We ran HSE06 ΔSCF on a Zr atom (bonded to 5 O at 1.93 to 2.17 Å; 2.0 Å from the defect's centre; 1.4 Å into the amorphous ZrO2 from the interface) at an O vacancy (charge +2; 0.3 Å into the amorphous ZrO2 from the interface) in a stack of amorphous ZrO2 on amorphous SiO2 (remark: atoms' shifts narrowly missed their lab check; one small model of the interface; includes a wider rearrangement of the stack; atoms move off their sites) and found that its Zr 3d XPS peak shift toward higher binding energy from the average position inside the amorphous ZrO2 before the defect is introduced is 0.85 eV.
When the H-Zr pair (H_i–Zr_Ga) in beta-Ga2O3 (net charge 0, at the Ga lattice position having 6 O atoms 1.94 to 2.07 Å away) is calculated with DFT (r2SCAN), the average Bader charge of 2 O atoms 5.4 Å from the defect center is -1.31 e.
When the reaction H2O(g) → OH* + H* (dissociative adsorption) at two neighbouring top atoms (bare C and bare C) on otherwise H-terminated diamond (111) surface (cell cross-section 0.88 nm² parallel to the surface) is calculated with transition-state theory on HSE06-D3(BJ)//r²SCAN+rVV10 (remark: r2SCAN+rVV10 missed its lab check on barriers; a spin crossing wasn't calculated; a structure isn't fully relaxed), the log10(k/s⁻¹) from the adsorbed state at 700 °C is 8.6.
We ran r²SCAN+rVV10 on Te_S–V_S complex with both defects in the same S plane of free-standing monolayer 2H-MoS2 (remark: not checked against measurements) and found that its neutral formation energy referenced to solid Te and α-S is 4.05 eV.
When an O atom (neighbours Ga at 1.89 Å (which has 4 O), Ga at 1.94 Å (5 O), Zn at 1.99 Å (3 O), Zn at 2.18 Å (4 O); 2.5 Å from the defect) at an O vacancy (charge 0; the missing O was bonded to 1 Ga and 3 Zn; nearest metals Zn at 1.5 Å, Ga at 1.7 Å, Zn at 1.8 Å, Zn at 2.5 Å and Ga at 3.3 Å) in amorphous Ga-Zn oxide (Ga:Zn = 1:1) (1 eV broadening, energy scale calibrated to ZnO's measured peak) is calculated with r²SCAN with half a core hole (remark: not checked against measurements; a learned potential made the glass), the absolute height of the 1st of 4 peaks in the oxygen K-edge absorption spectrum is 1.11 Mb, the O K-edge XAS peak cross-section (peak 2 of 4) is 1.05 Mb, the oxygen K-edge X-ray absorption cross section at peak 3 of 4 is 0.62 Mb and the peak absorption cross section σ_peak at the oxygen K edge (4th peak out of 4) is 0.51 Mb.
When V at an W site in a-Ni55W45 (site-averaged) is calculated with DFT (r2SCAN) (remark: not checked against measurements; a learned potential made the glass; only 1 site gave a value), the energy of substitution with V and W chemical potentials taken from the bulk elements is -0.34 eV.
We ran LAK on r²SCAN geometries on an In atom (neighbours O at 2.13, 2.15, 2.16 and 2.17 Å; H at 1.86 Å; nearest metal In at 3.30 Å; 1.86 Å from the defect) at an O vacancy holding one H (charge -1; as H on metal; the missing O was bonded to 4 In; nearest metals In at 2.0 Å, In at 2.4 Å, Zn at 2.6 Å, In at 2.8 Å and In at 2.8 Å) in a-InGaZnO (In:Ga:Zn = 10:1:1) (remark: such values missed their lab check, which had only other elements; a learned potential made the glass; it may ionize in a larger cell; metals trap two of the electrons, and in HSE06 such forms are almost never as stable as charge +1; includes a lasting rearrangement of the glass) and found that its ¹¹⁵In quadrupole coupling C_Q (eQV_zz/h) is 265 MHz and its electric-field-gradient (EFG) asymmetry η is 0.34.
When a single In adatom at an A step (with a square microfacet) of Ir(111) is calculated with transition-state theory on RPBE with r²SCAN+rVV10's prefactor (remark: the same calculation in r2SCAN+rVV10 missed its lab check on barriers; only a scale, as the barrier is under 3 kT), the rate constant k(25 °C) per path for descent of the step by hopping is 9.6e+11 s⁻¹, the rate constant k(100 °C) per path for descent of the step by hopping is 9.6e+11 s⁻¹, the rate constant k(250 °C) per path for descent of the step by hopping is 9.6e+11 s⁻¹ and the rate constant k(400 °C) per path for descent of the step by hopping is 9.6e+11 s⁻¹.
We ran PBE0-D3(BJ)/SMD//B3LYP-D4 on the aqueous cleavage of the Si-N bond of Si(OH)3-N(CH3)SiH3 (a cluster model of SiCN) by water (helped by H3PO4) (3 further explicit waters, etchant at 1 mol/L, associative path) (remark: this method missed its lab check) and found that its ΔG of the reactant complex vs. separated reactants (25 °C) is 5.8 kJ mol⁻¹, its ΔG_TS1 relative to the sum of the isolated reactants (Si–O bond making, T = 25 °C) is 33.9 kJ mol⁻¹, its ΔG of the first intermediate (adduct) vs. separated reactants at 25 °C is 22.6 kJ mol⁻¹, its ΔG(IM2) relative to isolated reactants (adduct, T = 25 °C) is 20.9 kJ mol⁻¹ and its relative free energy of the product complex (PC) at 25 °C, with the sum of the isolated reactants set to zero is -57.7 kJ mol⁻¹.
When an O vacancy with added S near the interface of nitrided SiO2 on the polar faces of 4H-SiC (Si-face (0001) 4H-SiC/nitrided a-SiO2 interface 1, 0.9 Å on the SiO2 side) is calculated with DFT (r2SCAN) (remark: one site in one model; not checked against measurements), the E_bind of S (isolated-atom reference, positive = stable against loss of the atom), same charge 0 with and without the atom is 4.95 eV, the S binding energy EB w.r.t. the free atom in the p-type limit (EF at the VBM of 4H-SiC, positive means bound) is 4.95 eV, the Eb vs. free S atom (EF = Ev + Eg/2 in 4H-SiC, > 0 if bound) is 4.95 eV and the S binding energy Eb (free-atom reference, positive if bound, EF at the 4H-SiC CBM) is 4.95 eV.
When an intermediate of the gas-phase ligand exchange Sc(Me-amd)Cp2 + SiH3N(CH3)2 → Sc(N(CH3)2)Cp2 + SiH3N(C(CH3)(NCH3))(CH3) (singlet, with both the old and the new bonds; Me-amd: N,N'-dimethylacetamidinate) is calculated with ωB97X-D3(BJ), the silicon–nitrogen distance for the bond that the reaction forms is 2.03 Å and the Si-N Mayer bond order (bond formed by the reaction) is 0.55.
When Zn replacing C in MoC (P-6m2) (rich limits from the elemental reference phases or the onset of spontaneous vacancy formation, neglecting secondary compound phases) is calculated with DFT (r2SCAN) (remark: not checked against measurements), the solution energy of Zn under Mo-rich conditions, relative to bulk Zn is 5.38 eV and the solution energy of Zn under C-rich conditions, relative to bulk Zn is 5.81 eV.
We ran LAK on r²SCAN geometries on an O atom (bonded to 1 Ga and 3 Zn; 3.65 Å from the defect) at interstitial H (charge +1; as a hydroxyl; nearest metals Zn at 2.2 Å, Zn at 2.4 Å, Ga at 2.4 Å, In at 2.7 Å and Zn at 2.8 Å) in a-InGaZnO (In:Ga:Zn = 1:3:6) (remark: such values missed their lab check; a learned potential made the glass) and found that its C_Q (e²qQ/h) of ¹⁷O is 2.38 MHz.
When V on Si's site in CoSi2 (Fm-3m) is calculated with DFT (r2SCAN) (remark: not checked against measurements), the defect formation energy of dissolved V, chemical potentials fixed by bulk V and bulk Si is 0.07 eV.
We ran DFT (r2SCAN) on a Ga atom (bonded to 4 O; 3.90 Å from the defect) at interstitial H (charge -1; as H on metal; nearest metals In at 1.8 Å, In at 2.1 Å, In at 3.1 Å, Ga at 3.3 Å and Ga at 3.3 Å) in a-In-Ga-O (cation ratio In:Ga = 1:1) (remark: such values missed their lab check; a learned potential made the glass; usually not the lowest form at this charge; includes a lasting rearrangement of the glass) and found that its ⁷¹Ga quadrupole coupling C_Q (eQV_zz/h) is 16.3 MHz and its electric-field-gradient (EFG) asymmetry η is 0.44.
When an In atom (bonded to 4 O and 1 H; to 5 O without the defect; 1.80 Å from the defect) at interstitial H (charge -1; as H on metal; nearest metals Ga at 1.7 Å, In at 1.8 Å, Ga at 2.3 Å, In at 2.8 Å and Ga at 3.6 Å) in a-In-Ga-O (cation ratio In:Ga = 1:5) is calculated with LAK on r²SCAN geometries (remark: such values missed their lab check, which had only other elements; a learned potential made the glass; usually not the lowest form at this charge), the ¹¹⁵In quadrupole coupling C_Q (eQV_zz/h) is -243 MHz.